DFT results

At the SCAN+rVV10 level, CsRbNa2SeS (#5) shows a theoretical E_gap of 2.64 eV. According to HSE06, Co2Pd2Cu3 (Imm2) (-1% uniaxial strain along [100]) has a theoretical E_gap of 0.00 eV.